First-principles data

BiCl (C2/m) was studied in PBE+D3, where its formation energy equals -0.71 eV per atom. When BiCl (phase not stated) is measured, the formation enthalpy is -31.2 kcal/mol (single crystal, 298 K).